{"formula": "PdPtSe2", "sg": "R3m", "xc": "rev-vdW-DF2", "E_form [eV/atom]": -0.22}
{"formula": "Ge2Sb2Se5", "sg": "Cm", "xc": "PBE", "E_form [eV/atom]": -0.22}